First-principles data

According to r2SCAN+rVV10, interstitial Ta in As2Se3 (C2/m) has a tantalum Bader net charge at a total defect charge of +4 of 1.74 e.
According to r2SCAN ΔSCF, a strontium–fluorine defect pair (Sr(Hf)–F(i)) in baddeleyite-type HfO2 (charge -3, atom: F with 3 Hf at 2.21 to 2.82 Å, 7 O at 2.36 to 2.75 Å and 1 Sr at 2.48 Å, part of the defect) (remark: such values missed their lab check, which had only other elements) has a F 1s BE shift referenced to the fluorine-on-oxygen defect with charge +1 of -2.43 eV, a F 1s BE shift due to initial-state effects, relative to the F-on-O defect at q = +1 of -2.33 eV and a final-state component of the F 1s CLS (vs. F_O with q = +1) of -0.10 eV.
According to r2SCAN, an O atom (bonded to 2 In and 1 Ga; 2.61 Å from the defect) at an O vacancy holding one H (charge -1; as H on metal; the missing O was bonded to 2 In and 2 Ga; nearest metals In at 1.6 Å, In at 2.1 Å, Ga at 2.2 Å, Ga at 2.3 Å and Zn at 3.4 Å) in amorphous phase of In-Ga-Zn-O with 2:3:1 cation stoichiometry (remark: such values missed their lab check; a learned potential made the glass; metals trap two of the electrons, and in HSE06 such forms are almost never as stable as charge +1) has a ¹⁷O quadrupolar coupling constant C_Q of 4.31 MHz and a ηQ of 0.80.
According to PBEsol ΔSCF on r2SCAN+rVV10 geometries, an N atom (bonded to 2 C and Hf) of intact adsorbed Hf(NEtMe)4 on clean β-Si3N4(0001) slab (0.67 nm⁻² coverage) (remark: its lab check passed, but had no case like this; the surface is metastable, as it has a lower form; partly dissociated, with a bond stretched by over 18%) has a N 1s BE (vs. E_vac of the adsorbate-free surface, one-point calibration to experiment) of 403.47 eV and a ΔBE(N 1s) vs. the substrate peak of 0.66 eV.
At the PBE0-D3(BJ) on r2SCAN+rVV10 geometries level, the reaction Na-O + NH3 → Na-NH2 + H-O of one molecule with one Na-O bond in Na2Si2O5 glass (scissile Na–O bond of 2.2 Å, picked for low TS and product energy, attacked Na bound to 3 O, leaving O bound to 1 Si and 2 Na at angles of 87° and 145° to the bond) (remark: the same calculation in r2SCAN+rVV10 missed its lab check on reaction energies; a learned potential made the glass; other bonds change too; the search is unsure in glasses with a metal; includes a lasting rearrangement of the glass) shows a ΔrE relative to the infinitely separated molecule and glass, negative if exoergic of 0.29 eV.
At the r2SCAN + T-matrix and Boltzmann transport level, substitutional boron on the oxygen site (BO) in B4 ZnO (q = +3, B relaxed into a vacancy–B_i-like complex, phonon–electron scattering omitted, n_def = 1 × 10^20 cm^-3, directional avg.) (remark: this method missed its lab check on dopants that give free carriers; the defect's scattering is probably a little low) shows a lattice thermal conductivity κL at 300 K for a boundary mean free path of 20 nm of 6.69 W/m-K, a lattice thermal conductivity κL at 300 K for a boundary mean free path of 100 nm of 9.76 W/m-K and a lattice thermal conductivity κL at 300 K for a boundary mean free path of 1000 nm of 13.3 W/m-K.
According to HSE06 (partly with r2SCAN force constants) + T-matrix and Boltzmann transport, substitutional indium on the zinc site (InZn) in sphalerite ZnSe (defect charge +1, concentration 1e20 cm⁻³, carrier-phonon scattering not included) (remark: the same calculation in r2SCAN missed its lab check on dopants that give free carriers; the defect's scattering is probably a little low) has a lattice thermal conductivity κL at 300 K for a boundary mean free path of 20 nm of 3.81 W/m-K, a lattice thermal conductivity κL at 300 K for a boundary mean free path of 100 nm of 7.38 W/m-K and a lattice thermal conductivity κL at 300 K for a boundary mean free path of 1000 nm of 12.1 W/m-K.
At the r2SCAN level, H interstitial in an amorphous In-Ge mixed oxide (In:Ge = 5:1 by moles of metal) (q = -1, H–In = 1.82 and 1.98 Å, nearest O at 2.51 Å from H) (remark: a learned potential made the glass; this method's wavenumbers just missed their lab check) shows a highest-frequency H vibrational mode (harmonic) of 1586 cm^-1 and a net Bader charge of H of -0.42 e.
At the rev-vdW-DF2 level, the reaction RuCp2* → Ru(cyclo[CCHCHCHCH])(Cp)* + H* on Ru(10-15) precovered with 8.9 CO per nm² (A = 1.69 nm²) (remark: this method missed its lab check on clean surfaces' barriers; any barrier to entering the layer is left out) shows a transition-state level on the energy profile, with the gas-phase reactant as zero of -0.76 eV.
At the RPBE//rev-vdW-DF2 level, the reaction Ti(N(CH3)2)3(Cp)* → Ti(N(CH3)2)3* + (Cp)* on N/Ti-terminated TiN(100) (remark: the saddle is mainly another motion than the bond's breaking; the reactant is unbound in this method, so this means little) shows a forward activation barrier from the adsorbed reactant of 0.46 eV.
According to rev-vdW-DF2//r2SCAN+rVV10, initially clean Mo(100) after adsorption of 5.1 Br atoms per nm² (cell area 0.79 nm²) (remark: r2SCAN+rVV10 missed its lab check on level shifts; r2SCAN+rVV10's magnetism here may be an artefact) has a Φ of 4.68 eV and a shift in work function (ΔΦ) caused by the surface modification of 0.32 eV.
According to r2SCAN molecular dynamics, the recoil ejection of Br from the surface of OH-terminated a-Al2O3, reconstructed, with 0.9 Br/nm² substituted for OH (individual trajectory of bromine recoiling perpendicularly outward from 0.55 Å below the slab's highest atom, initial kinetic energy 6.992 eV, 1 Br–Al bond to the surface, 0 K, 1.11 nm² cell) (remark: the fragment may still share charge with the slab where its flight was stopped; a learned potential made the glass) has a bromine height increase Δh at 13.3 fs of 0.54 Å, a bromine height increase Δh at 26.8 fs of 1.04 Å, a bromine height increase Δh at 40.3 fs of 1.51 Å, a bromine height increase Δh at 56.8 fs of 2.03 Å, a bromine height increase Δh at 73.3 fs of 2.50 Å and a bromine height increase Δh at 92.8 fs of 3.02 Å.
According to r2SCAN, a Zn atom (bonded to 4 O; 2.44 Å from the defect) at interstitial H (charge -1; as a hydroxyl; nearest metals Ga at 2.4 Å, Zn at 2.4 Å, Zn at 2.5 Å, Zn at 2.6 Å and Zn at 2.7 Å) in amorphous Ga-Zn-O with Ga:Zn = 1:2 (remark: such values missed their lab check; a learned potential made the glass; metals trap two of the electrons, and in HSE06 such forms are almost never as stable as charge +1) has a QCC C_Q for Zn-67 of 30.4 MHz and a ηQ of 0.81.
At the rev-vdW-DF2//r2SCAN+rVV10 level, the etch step (*O)2SiF2 + HF(g) + NH3(g) → (*O)SiF3 + *OH + NH3(g) (HF breaking the Si-O back bond, with NH3 as the proton's relay; once the site has reacted with 1 HF) on (10-10) α-quartz SiO2 bearing 7.6 vicinal OH groups per nm² (in-plane cell area of 1.31 nm²) (remark: not checked against measurements; a better way to the gas may need less) shows an energy required to desorb the volatile reaction product of 0.61 eV.
At the r2SCAN-D4/SMD//B3LYP-D4 level, the aqueous oxidation of the Si-Si bond of SiH(SiH3)(OH)-SiH3 (a cluster model of silicon) by H2O2 with HCl (3 further explicit waters, etchant at 1 mol/L, its parts already together, multistep oxidation) (remark: this method missed its lab check) shows an overall free-energy barrier ΔG‡ (25 °C, largest climb from the reactants or any earlier minimum) of 74.3 kJ/mol and a per-bond log10 TST rate (rate in s⁻¹) for 1 M preassociated etchant at T = 25 °C of -0.2.
According to ωB97M-V/C-PCM//B3LYP-D4, the aqueous cleavage of the Si-O bond of Si(OSi(OH)3)F2-OSi(OH)3 (a cluster model of SiO2) by water (helped by H3PO4) (plus 3 explicit H2O, etchant conc. 1 M, proceeding associatively) (remark: this method missed its lab check) has an overall free-energy barrier ΔG‡ (25 °C, largest climb from the reactants or any earlier minimum) of 60.0 kJ/mol and a base-10 logarithm of the per-bond Eyring rate in s⁻¹ at 25 °C and an etchant concentration of 1 mol L⁻¹ of 2.3.
At the ωB97X-D3(BJ) level, gaseous Ir(NH2NH)Cl2 shows a magnitude of the dipole moment of 6.31 D.
According to HSE06 ΔSCF, an Al atom (bonded to 5 O at 1.83 to 1.93 Å and 1 F at 2.08 Å; bonded to the added F; 1.2 Å into the amorphous Al2O3 from the interface) at W on Ga's site with added F (charge +2; at the interface) in a stack of amorphous Al2O3 on amorphous InGaZnO4 (remark: atoms' shifts narrowly missed their lab check; one small model of the interface; includes a wider rearrangement of the stack; atoms move off their sites; the frozen core made Al's shifts 12% off in test molecules) has an Al 2p binding energy shift relative to the average inside the defect-free amorphous Al2O3 of 0.56 eV.
According to HISS, substitutional molybdenum on the indium site (MoIn) in zinc-blende InP (M_tot = 2 μ_B at q = +1, M_tot = 1 μ_B at q = 0) (remark: this method missed its lab check) has a (0/+) defect level above the top of the valence band of 1.19 eV and a (0/+) defect level below the bottom of the conduction band of 0.54 eV.
At the LDA on r2SCAN+rVV10 geometries level, a shorted capacitor of tetragonal (P4mm) PbZr0.5Ti0.5O3 (001) between Cr(001) electrodes (16 cation planes thick, ending in (Zr,Ti)O2 below and PbO above, ordered alloy, bcc Cr strained to fit the film, abrupt single-domain model) (remark: not checked against measurements; sensitive to spin; a band edge may be pinned at the Fermi level; carriers spilled into the film in r2SCAN+rVV10, so barriers and fields reflect a pinned band edge, not the interface; electrons in the film probably pin an interface's barrier) shows a change in mean electron barrier of both interfaces on polarization reversal (Pup − P_down) of 0.24 eV.
At the HSE06 on r2SCAN+rVV10 geometries level, Gd-substituted m-phase ZrO2 (P21/c) with a Gd cation fraction of 12.5% and a compensating O-vacancy fraction of 3.12% (Zr28Gd4O62 SQS supercell, one configuration, matched to the polar phase's (111) plane at +2% biaxial strain, own lowest-energy orientation) (remark: not checked against measurements; the polar phase is strongly distorted; a more distorted form of the stress-free polar phase is lower; 4f levels left out) shows a highest occupied level relative to that of the polar Pca2_1 film, aligned at the anions of -0.17 eV and a CBM relative to the polar Pca21 film's CBM, anion-aligned of -0.12 eV.
According to HSE06 on r2SCAN geometries, the recoil ejection of F from the surface of initially clean asymmetric-dimer Ge(100)-p(2×2) with HF added to a coverage of 0.8 × 10¹⁴ cm⁻² (primary knock-on atom F in the topmost position, 1 F–Ge bond to the slab, directed along the normal toward vacuum, 1.28 nm² cell, 0 K) (remark: the same calculation in r2SCAN missed its lab check on differences between elements' cohesive energies) has an unrelaxed removal energy of neutral F (all atoms fixed) of 4.74 eV.
At the RPBE//rev-vdW-DF2 level, SiH3 adsorbed on a Co/Si-terminated CoSi(100) slab already carrying 1.3 iPr-amd per nm² (1.56 nm² cell, iPr-amd: N,N'-diisopropylacetamidinate) (remark: the same calculation in rev-vdW-DF2 missed its lab check on clean surfaces; the clean surface's cell may differ in width) shows a change in adsorbate binding energy from the clean surface (positive = weakened, negative = strengthened) of -0.01 eV.
At the r2SCAN+rVV10//rev-vdW-DF2 level, the reaction Al(N(CH3)2)2(Cp)* → Al(N(CH3)2)(Cp)* + N(CH3)2* on Al/Ir-terminated IrAl(110) (remark: the same calculation in rev-vdW-DF2 missed its lab check; an adsorbate's ring lies on the surface, and has nearly left its metal) shows a forward activation barrier from the adsorbed reactant of 1.17 eV.
At the r2SCAN level, F-doped GaN (P63mc, 1.39% of N sites substituted, 6.1×10²⁰ cm⁻³) (supercell with periodic neutral dopants, lattice constants from r2SCAN for the undoped host, m site, no spin-orbit) (remark: not checked against measurements; another form is close in energy, and other methods may prefer it; one dopant per cell can't show mixed charge states) shows a free-carrier-to-dopant ratio n_free/N_dop (carriers in host bands) of 0.00.
According to RPBE, Ti migration along the N-terminated Ir(111)/TiN(111) coincidence interface (lattices matched 16:13 by surface cells, in-plane rotation 13.9°, TiN lattice strained to fit by 0.8% and 0.8%) (remark: the same calculation in r2SCAN missed its lab check; an idealized interface) has an energy of substitutional Ti above the most favourable Ti configuration there of 0.54 eV and an energy difference between the Ti interstitial or interstitialcy and the most stable state of Ti there of 0.00 eV.
According to RPBE on r2SCAN geometries, Zr interstitial in a-Pd80Si20 (initially placed in the largest voids and relaxed, averaged over sites) (remark: not checked against measurements; a learned potential made the glass) has a heat of solution relative to bulk Zr of -1.37 eV.
According to LAK on r2SCAN geometries, an O atom (bonded to 2 In and 1 Ga; 3.75 Å from the defect) at an O vacancy (charge +2; the missing O was bonded to 1 In and 2 Ga; nearest metals Ga at 2.0 Å, Ga at 2.3 Å, In at 2.5 Å, Ga at 2.9 Å and Ga at 3.1 Å) in amorphous In-Ga-O with In:Ga = 1:2 (remark: such values missed their lab check; a learned potential made the glass) has a ¹⁷O quadrupolar coupling constant C_Q of -4.31 MHz.
At the harmonic transition-state theory on rev-vdW-DF2 level, the elementary step CH3CH2OH* → CH3CH2O* + H* on CO-covered Ir(111) with 7.8 preadsorbed CO per nm² (A = 1.03 nm²) (remark: this method missed its lab check on clean surfaces' barriers; the layer rearranges into a higher form than its reference, and a lower one may exist; any barrier to entering the layer is left out) shows a log10 of the probability of reaction per impinging gas molecule at 300 °C, provided the layer does not block it of -5.2.
According to r2SCAN, a vacancy of W next to interstitial H in 2H-WS2 (P63/mmc) (2H polytype, at the measured lattice, charge 0, Cs symmetry, local vibrational mode: the highest of 3, mainly a stretch of S-H) has a change in harmonic wavenumber upon deuteration at the defect's H site of -726.8 cm^-1, a H/D wavenumber ratio in the harmonic approximation on deuteration of the defect of 1.393 and a harmonic frequency shift Δω for ³⁴S substituting for one ³²S at a distance of 1.35 Å from the defect's hydrogen of -2.2 cm^-1.
At the TASK on r2SCAN geometries level, MgZnO2 (Pmc21) with In on 12.5% of the Mg sites (2.6×10²¹ cm⁻³) (ordered alloy, periodic array of neutral dopants, at the undoped r2SCAN lattice, no spin-orbit coupling) (remark: not checked against measurements) shows a n/ND of 1.
According to DD-RSH-CAM, substitutional calcium on the magnesium site (CaMg) in Al2MgO4 spinel (remark: this charge state isn't settled) has a r_min(Ca–O), charge state q = +2 of 2.12 Å and a Ca displacement from the ideal lattice site, charge state +2 of 0.22 Å.